{"formula": "BiBr3", "sg": "#62", "xc": "r2SCAN+D4", "magnetic moment per atom [Bohr magnetons per atom]": 0.00}
{"formula": "Mg2Ni5CuB", "sg": "#139", "xc": "r2SCAN", "density ρ [g/cc]": 6.77, "cohesion energy [eV/atom]": 4.29, "total DOS at the Fermi energy [per eV per atom]": 0.18}
{"formula": "tetragonal BiOI", "sg": "P4/nmm", "xc": "an optimally tuned hybrid (PBE-based, with a spin-orbit correction)", "calculated difference between the minimum direct gap and the fundamental gap with the optimally tuned hybrid functional [eV]": 0.00}
{"formula": "LiFeF6", "sg": "P42nm", "xc": "r2SCAN+U", "remark": "the magnetic order is undecided", "magnetic moment per atom [Bohr magnetons per atom]": 0.38}
{"formula": "GdZr2Ir3Sb3", "sg": "#44", "xc": "r2SCAN", "magnetic moment per atom [Bohr magnetons per atom]": 0.84}
{"formula": "LiClO3", "sg": "#31", "xc": "r2SCAN", "cell volume per atom [Å³ per atom]": 12.8}
{"formula": "Tl3AsO3", "sg": "#173", "xc": "HSE06", "calculated bandgap [eV]": 2.20}
{"formula": "Ho2O3", "sg": "#167", "xc": "r2SCAN", "density ρ [g/cc]": 8.81, "energy relative to competing phases [meV per atom]": 48, "experiment": "Ho2O3 (cubic, Ia-3): density = 8.41 g/cm³ (theoretical density)"}